DFT results

[HSE06] Ba3SrAu4 (space group Im-3m), neutral Ba vacancy, 32-atom cell, from the pure elements (remark: doubtful: it includes the strain energy of another functional's geometry): E_f = 1.46 eV